Formula & Functional & Remark & Common logarithm of the high-pressure limiting rate coefficient in cm³ molecule⁻¹ s⁻¹ at 100 °C & Common logarithm of the high-pressure limiting rate coefficient in cm³ molecule⁻¹ s⁻¹ at 200 °C & Common logarithm of the high-pressure limiting rate coefficient in cm³ molecule⁻¹ s⁻¹ at 300 °C & Common logarithm of the high-pressure limiting rate coefficient in cm³ molecule⁻¹ s⁻¹ at 400 °C \\
\hline
protonolysis reaction TaH$_2$Cl$_3$(g) + H$_2$(g) → TaH$_3$Cl$_2$(g) + HCl(g) & transition-state theory with Eckart tunneling on PW6B95-D3(BJ)//ωB97X-D3(BJ) & the same calculation in ωB97M-V missed its lab check on rates & -30.6 & -26.5 & -23.8 & -21.9 \\
the gas-phase protolysis WOF4 + PH3 → WO(PH2)F3 + HF & transition-state theory with Eckart tunneling on PBE0-D3(BJ)//ωB97X-D3(BJ) & the same calculation in ωB97M-V missed its lab check on rates & -28.0 & -24.9 & -22.8 & -21.3 \\
the gas-phase oxidative addition CuCp + H2O → CuHCp(OH) & transition-state theory with Eckart tunneling on PBE0-D3(BJ)//ωB97X-D3(BJ) & the same calculation in ωB97M-V missed its lab check on rates; may be far slower at low pressure & -23.2 & -20.9 & -19.4 & -18.3 \\
gas-phase reaction of (η5-C5H5)In with N$_2$H$_4$ to form In(NH$_2$NH) and C5H6 & transition-state theory with Eckart tunneling on CCSD(T)//ωB97X-D3(BJ) & the same calculation in ωB97M-V missed its lab check on rates; its basis overbinds saddles with such heavy atoms, so the barrier is probably too low & -29.1 & -25.7 & -23.6 & -22.0 \\